DD-RSH-CAM predicts that Ba on In's site in ZnInGaO4 in R3m (remark: a lower state may be missing; the carriers may be the host's own; a charge may not be stable; the host's gap may be too wide; this method missed its lab check) has a donor level (1+/0) above Ev of 0.75 eV and a donor level (1+/0) below Ec of 3.71 eV.
HSE06 predicts that N on O's site in amorphous In-Zn oxide (In:Zn = 1:1) (at an O site originally bonded to Zn at 1.93 Å, Zn at 1.95 Å, In at 2.05 Å, Zn at 2.18 Å) (remark: a learned potential made the glass; not checked against measurements, and a related check on crystals missed; one site in one model) has a transition level (1+/1-) above Ev of 1.60 eV.